compound, case, theory, remark, ΔBE(N 1s) relative to N bonded to 2 C and 1 Hf in Hf(NEtMe)4(g) [eV]
"dried amorphous SiO2 surface with strained, exposed Si and a free OH density of 1.4 nm⁻²", "N atom (bonded to 2 C and Hf, and to Si of the surface) of intact adsorbed Hf(NEtMe)4, surface concentration Γ = 0.69 nm⁻²", HSE06 ΔSCF on r²SCAN+rVV10 geometries, "not checked against measurements; one small patch, and a learned potential made the glass; the surface is metastable, as it has a lower form; at best metastable, as a reacted form is lower", 2.12